Within r²SCAN, carbon trapped by the silicon vacancy in titanium disilicide (space group Fddd) (carbon with 3 Si and 1 Ti in its coordination shell) (remark: rough, from a coarse k-mesh) is found to have a relaxation volume of -1.3 Å³.